{"compound": "4H-silicon carbide", "space_group": "P63mc", "system": "vanadium replacing silicon complexed with phosphorus replacing silicon, lowest-energy configuration for each charge state", "method": "DD-r²SCAN", "remark": "not checked against measurements", "relaxation volume ΔV_rel of the +1 charge state, Fermi energy at the valence band edge [Å³]": 1.1, "charge-state +1 relaxation volume, Fermi level pinned to the conduction band edge [Å³]": 1.6, "dE_f/dε_∥ ((001) biaxial strain, tension positive, charge state +1, EF = E_VBM) [meV/%]": -99, "lowest slope of formation energy vs. tensile strain among defect orientations, uniaxial stress along [100], charge +1, Fermi level at the valence band maximum [meV/%]": -63, "maximum strain derivative of the defect formation energy over orientations, uniaxial tension along [100], charge state +1, Fermi level at the VBM [meV/%]": -24}
{"compound": "monoclinic hafnium oxide", "system": "vacancy–indium complex (V(O)–In(Hf)), lowest-energy configuration for each charge state", "method": "HSEsol", "remark": "not checked against measurements", "relaxation volume ΔV_rel of the +1 charge state, Fermi energy at the valence band edge [Å³]": 1.1, "charge-state +1 relaxation volume, Fermi level pinned to the conduction band edge [Å³]": 2.9, "dE_f/dε_∥ ((001) biaxial strain, tension positive, charge state +1, EF = E_VBM) [meV/%]": 0, "∂E_form/∂ε for [100] uniaxial loading with free lateral relaxation, tensile strain positive, charge +1, Fermi energy at the VBM [meV/%]": 14}